Calculated properties

compound, symmetry, theory, density of states within about 0.2 eV of the Fermi level [states/eV per atom], mean Fermi velocity [10⁵ m/s], energy relative to the Cmmm structure [meV/atom]
WTa, R-3m, PW91, 0.925, 5.633, 378.8